DFT results

Task: estimate the ωB97X-D3(BJ) result for gaseous ZnEt(nPr) (name: ethyl(propyl)zinc).
Answer: Hirshfeld atomic charge of Zn 0.47 e, Hirshfeld fragment charge of C2H5 -0.24 e and Hirshfeld charge on the propyl ligand -0.23 e

Task: estimate the ωB97X-D3(BJ) result for gaseous ZnH(OMe)⁻ (doublet, anion of: hydrido(methoxo)zinc) (remark: the ion is at best metastable).
Answer: Hirshfeld atomic charge of Zn -0.14 e, partial charge (Hirshfeld) of the lone H on central Zn -0.26 e, Hirshfeld partial charge on the methoxido ligand -0.60 e, Zn Hirshfeld spin population 0.75, Hirshfeld spin density on the terminal H of the central Zn atom 0.10 and Hirshfeld spin pop. on OMe 0.14